{"compound": "CoOP", "space_group": "P2₁3, cubic", "method": "PBEsol", "formation energy [eV/atom]": -1.09}
{"compound": "LuSeO3F", "space_group": "P-1", "method": "PBEsol", "formation energy [eV/atom]": -2.38}
{"compound": "Co₂CrNNi", "space_group": "P4/mmm, tetragonal", "method": "SevenNet-l3i5 (machine-learned potential)", "formation energy [eV/atom]": -0.08}
{"compound": "Ga7AlP4Sb4", "space_group": "R3m", "method": "PBEsol", "formation energy [eV/atom]": -0.18}
{"compound": "AgGaSe2", "space_group": "P3m1", "method": "PBEsol", "formation energy [eV/atom]": -0.29, "measured": "AgGaSe2 (I-42d): formation enthalpy = -239.4 kJ/mol (298 K, EMF)"}
{"compound": "Ca₂GeSb₂", "space_group": "Cmc2₁, orthorhombic", "method": "PBEsol", "formation energy [eV/atom]": -0.66}
{"compound": "GeTa₇", "space_group": "Pm-3, cubic", "method": "r2SCAN", "formation energy [eV/atom]": -0.12}
{"compound": "AuPd₂Te₆", "space_group": "P-31m, trigonal", "system": "P-31m order with 33% unlike pairs", "method": "r2SCAN", "formation energy [eV/atom]": -0.23}
{"compound": "Ni₂Sb₂Sm", "space_group": "I4/mmm, tetragonal", "method": "BEEF-vdW", "remark": "not the ground state", "formation energy [eV/atom]": -0.54}
{"compound": "Fe6CGe2", "space_group": "P-62m", "method": "LDA", "remark": "doubtful: it includes the strain energy of another functional's geometry", "formation energy [eV/atom]": -0.06}
{"compound": "FeO₄Sb", "space_group": "I4₁md, tetragonal", "system": "spins ferromagnetic", "method": "r2SCAN", "formation energy [eV/atom]": -1.57}
{"compound": "AlRhSr₂", "space_group": "R3m, rhombohedral", "method": "r2SCAN", "formation energy [eV/atom]": -0.47}
{"compound": "Ni₃Pd₃V₂", "space_group": "Fmmm, orthorhombic", "method": "PBEsol", "formation energy [eV/atom]": -0.16}
{"compound": "CuN₃Pr₂", "space_group": "Immm, orthorhombic", "method": "SevenNet-0 (machine-learned potential)", "formation energy [eV/atom]": -0.73}
{"compound": "Mo5Co", "space_group": "C2/m", "method": "r2SCAN+rVV10", "remark": "doubtful: it includes the strain energy of another functional's geometry", "formation energy [eV/atom]": 0.34}
{"compound": "AsBa₄Se₃", "space_group": "Pm-3m, cubic", "method": "PBEsol", "formation energy [eV/atom]": -1.73}
{"compound": "InSnCu2", "space_group": "P-3m1", "system": "P-3m1 order with 75% unlike pairs", "method": "PET-OMat-S (machine-learned potential)", "formation energy [eV/atom]": 0.00}
{"compound": "As₂In₃P", "space_group": "Imm2, orthorhombic", "method": "SCAN", "remark": "doubtful: it includes the strain energy of another functional's geometry", "formation energy [eV/atom]": -0.33}
{"compound": "Bi₂MgO₆", "space_group": "P-31m, trigonal", "method": "PBEsol", "formation energy [eV/atom]": -1.26}
{"compound": "Nb4TiSe8Te2", "space_group": "P3m1", "method": "vdW-DF-C09", "remark": "doubtful: it includes the strain energy of another functional's geometry", "formation energy [eV/atom]": -0.86}
{"compound": "BiC₂Cl₄N₃", "space_group": "Cmcm, orthorhombic", "method": "optB88-vdW", "remark": "doubtful: it includes the strain energy of another functional's geometry", "formation energy [eV/atom]": -0.01}
{"compound": "HgBe3S3Te", "space_group": "P3m1", "method": "PBEsol", "formation energy [eV/atom]": -0.54}
{"compound": "Ag₂RbTe₂Tl", "space_group": "P-3m1, trigonal", "method": "r2SCAN", "formation energy [eV/atom]": -0.52}
{"compound": "Cu₁₂Mo", "space_group": "Im-3, cubic", "method": "LDA", "remark": "doubtful: it includes the strain energy of another functional's geometry", "formation energy [eV/atom]": 0.32}